DFT results

Q: What does DFT-PBEsol give for CdO2Rb2 in I4/mmm, No. 139?
A: The mean electron mass is 0.64 electron masses.

Task: estimate the r2SCAN+SOC result for F5MoNa2 in P4/mmm, No. 123 (remark: not the ground state).
Answer: mean electron mass 0.63 electron masses

Task: estimate the DFT-r2SCAN result for CdCu2Se3SiTe in Cm, No. 8.
Answer: mean electron mass 0.10 electron masses

Task: estimate the HSE06+D3(BJ) result for MgSb2F8 in C2/m (remark: doubtful).
Answer: mean electron mass 1.25 electron masses

Task: estimate the rVV10 result for BaSI in Immm.
Answer: mean electron mass 0.75 electron masses

Q: What does DFT-PBEsol give for KNa2P in Fm-3m, No. 225?
A: The mean electron mass is 0.12 electron masses.

Task: estimate the r2SCAN+D4+SOC result for Fr2NaTlF6 in Fm-3m.
Answer: mean electron mass 0.66 electron masses

Task: estimate the DFT-r2SCAN result for SiCN2 in Pmn21.
Answer: mean electron mass 0.59 electron masses